* CsYRuH6 in F-43m: PBE0 average volume per atom 13 Å^3/atom
* rhombohedral CeNaS2 in R-3m: r2SCAN meta-GGA average volume per atom 25 Å^3/atom
* ScZrRuCo in P4mm, -1.2% biaxial strain in the (100) plane: HSE06 hybrid DFT average volume per atom 16 Å^3/atom
* cubic AgTa3 in Pm-3n: EAM (force field) average volume per atom 19 Å^3/atom